Crystal & Symmetry & Case & Method & Remark & Result \\
\hline
Ni2ZrSi(10-10) surface & P63/mmc, No. 194 & film thickness 6.8 Å & r2SCAN & - & work function Φ 3.70 eV \\
TiAgZnIn & P4mm & (110) surface, 6.3 Å film & PET-MAD-S 1.6 (machine-learned potential) & - & surface formation energy 1.22 J m-2 \\
AuNaC2 & P4/mmm, No. 123 & Ag_Au defect, site fraction 1/16 & r²SCAN+D3(BJ)-ATM & - & calculated max. energy gap near EF 1.148 eV; calculated ε(lowest unoccupied) − ε(highest occupied) 1.148 eV \\
AlBi2ScO6 & P21/c, No. 14 & Cd_Bi defect, site fraction 1/8 & r²SCAN+rVV10 & - & calculated max. energy gap near EF 3.358 eV; calculated ε(lowest unoccupied) − ε(highest occupied) 0.000 eV \\
Zr2NbAg & P4/mmm & (110) surface, 9.6 Å film & r2SCAN & doubtful & density of states within about 0.2 eV of the Fermi energy 1.162 states/eV per atom \\
Mo2WO8 & P-3m1, No. 164 & - & LDA & - & density of states within about 0.4 eV of the Fermi energy 0.268 states/eV per atom \\
ordered Hf0.5Ti2.5N2 & P-1, No. 2 & - & r2SCAN & - & density of states within about 0.4 eV of the Fermi energy 0.513 states/eV per atom \\
AlAg3 & C2/m, No. 12 & Ga_Al defect, site fraction 1/8 & r2SCAN & - & energy of substitution 0.21 eV \\
Zr8N7 & C2/m & neutral N interstitial, 30-atom cell, Zr-rich & r²SCAN+SOC & doubtful: it includes the strain energy of another functional's geometry & formation energy E_f 0.58 eV \\
ordered Pt3Ge1.5Si0.5(0 1 0) surface & Amm2, No. 38 & film thickness 7.0 Å & BEEF-vdW & - & density of states within about 0.2 eV of the Fermi energy 0.487 states/eV per atom \\
Rb2PdI2Br4 & I4/mmm & neutral I-on-Br antisite, 36-atom cell & r2SCAN & - & average outward displacement of the defect's nearest neighbors 0.043 Å; largest displacement magnitude among host-lattice atoms 0.124 Å \\
CuZn2Al & I4/mmm & (100) surface, 5.6 Å film & PBEsol & - & calculated band gap Eg 0.00 eV \\
ordered Hf0.25Zr0.75CoNiIn & P-43m, No. 215 & - & r2SCAN & - & density 9.221 g cm⁻³; avg. NN distance rNN 2.715 Å; cell parameter a 6.290 Å; average distance between Hf and its 8 nearest neighbours 2.707 Å; average distance between Zr and its 8 nearest neighbours 2.729 Å \\
Na2KP(1 0 0) surface & Pmmn, No. 59 & film thickness 19.6 Å & LDA & doubtful: it includes the strain energy of another functional's geometry & surface formation energy 0.50 J m-2 \\
Zn9CaSr2(1 0 0) surface & C2/m, No. 12 & film thickness 13.5 Å & HISS & - & work function Φ 2.86 eV \\
PtSc6Se2 & P-62m, No. 189 & Pt_Sc⁰ defect (4-fold site), 27-site supercell & PBEsol & - & density of states within about 0.4 eV of the Fermi energy 0.936 states/eV per atom \\
Ag2CuFr3Sb2 & C2/m, No. 12 & - & PET-MAD-S 1.6 (machine-learned potential) & doubtful: the cell and its end members may not have kept one structure & Fr3Ag3Sb2–Fr3Cu3Sb2 mixing energy (R-3m endmembers as reference) -1.058 meV atom⁻¹ \\
MoN2 (molybdenum dinitride) & P-6m2, No. 187 & (11-20) face, film thickness 14.4 Å & vdW-DF3-opt1 & doubtful: it includes the strain energy of another functional's geometry & surface formation energy 3.47 J m-2 \\
Ni4Ti3Ge2Si2 & Immm, No. 71 & - & TM & - & calculated band gap Eg 0.00 eV \\
Ti4Al3 & P63/m & (0001) surface, 6.7 Å film & r2SCAN & - & avg. NN distance rNN 2.739 Å; slab thickness between the outermost nuclei 4.595 Å; shortest interatomic contact 2.666 Å \\
In3Sc4YN8 & Pm, No. 6 & V_N⁰ defect (site 2 of 8), 32-atom supercell, elemental reference states & PBEsol & - & formation energy E_f 3.15 eV \\
ordered BeSiAs1.5P0.5 & Pm, No. 6 & - & SOGGA11 & - & compression modulus 86 GPa \\
orthorhombic SnTi3(0 1 0) surface & - & film thickness 15.6 Å & rev-vdW-DF2 & - & density of states within about 0.2 eV of the Fermi energy 1.223 states/eV per atom \\
NaTlO2 & I41/amd & (101) surface, 8.5 Å film & WC & - & E_vac − E_VBM 4.56 eV \\